Calculated properties

- ScCo2Al (P4/mmm): r²SCAN small-sphere absorption in water over the 400–700 nm range 13 μm²/μm³, small-sphere absorption in water over the 700–1350 nm range 5.0 μm²/μm³
- Hf2TiAlN (P4/mmm): r²SCAN Hf-5d N(EF) per eV per Hf atom 0.45, Ti-3d N(EF) per eV per Ti atom 0.25, Al-3p N(EF) per eV per Al atom 0.080, N-2p N(EF) per eV per N atom 0.051